DFT results

compound	symmetry	system	theory	result
orthorhombic Zr3Sn (001) surface	#63	5.1 Å thick film	HSE06	E_vac − EF 3.95 eV
monoclinic CoPd2 (001) surface	#12	11.9 Å thick film	PBEsol+DMFT	highest long-lived on-site d-electron moment in the paramagnetic (PM) phase 1.790 Bohr magnetons; maximum short-time (τ = 0) d-shell moment 1.978 Bohr magnetons